Within GGA-PBEsol, FeCoB (Ima2) (-0.75% biaxial strain in the (001) plane) is found to have a D(E) averaged from about 0.2 eV below to about 0.2 eV above E_F of 0.732 states/eV per atom, a spin polarization near the Fermi level of -23.34 %, a largest local spin magnetic moment μ_spin of 1.874 Bohr magnetons, an elastic strain energy of 1.442 meV atom⁻¹ and a mean in-plane normal stress in the tension-positive convention of -3.548 GPa.